Calculated properties

compound & symmetry & system & method & remark & defect formation enthalpy with the Fermi energy at midgap [eV] \\
\hline
Li4SeO5 & C2/c & Zn on Li's site, site 8f at 0.2 0.34 0.15, in the growth that favours it most & r2SCAN with HSE06 band edges & further charges may be stable & 1.27 \\